Computed values

[r²SCAN+rVV10] CdRb4Cl6 (R-3c): rms displacement of Rb along c at 298 K = 0.151 Å, Rb RMS displacement ⊥ c at 298 K = 0.164 Å, rms displacement of Cd along c at 298 K = 0.121 Å, Cd RMS displacement ⊥ c at 298 K = 0.129 Å, rms displacement of Cl along c at 298 K = 0.144 Å, Cl RMS displacement ⊥ c at 298 K = 0.149 Å
[r2SCAN] enstatite (magnesium metasilicate), at a temperature of 600 K: lattice contribution to the thermal conductivity = 3.7 W m⁻¹ K⁻¹, isotopically pure lattice thermal conductivity = 3.8 W m⁻¹ K⁻¹, phonon thermal conductivity for a grain size of 100 nm = 3.4 W m⁻¹ K⁻¹, lattice thermal diffusivity = 1.1 mm²/s, volumetric heat capacity at constant volume = 3.46 MJ/(m³ K), heat-capacity-weighted mean anharmonic linewidth relative to frequency (%) = 2.5